Computed values

Crystal	Space group	System	Method	Remark	Result
m-hafnium dioxide	-	Re atom occupying a Hf lattice site (Re_Hf), net spin moment: 2 μB for charge +1, 3 μB for charge 0	r2SCAN	a lower electronic state was found; such values missed their lab check	structural relaxation energy of the q = +1 state from the atomic positions of the q = 0 state 1.35 eV; S (q = +1, from the q = 0 geometry) 37; effective phonon frequency ħΩ for charge state +1 in the +1/0 configuration coordinate diagram 32 meV; structural relaxation energy of the q = 0 state from the atomic positions of the q = +1 state 1.50 eV; S (q = 0, from the q = +1 geometry) 55; effective phonon frequency ħΩ for charge state 0 in the +1/0 configuration coordinate diagram 24 meV
β-trisilicon tetranitride	P63/m, No. 176	Pd atom occupying a Si lattice site (Pd_Si), net spin moment: 2 μB for charge -2, 1 μB for charge -3	r2SCAN	such values missed their lab check	structural relaxation energy of the q = -2 state from the atomic positions of the q = -3 state 1.55 eV; structural relaxation energy of the q = -3 state from the atomic positions of the q = -2 state 0.90 eV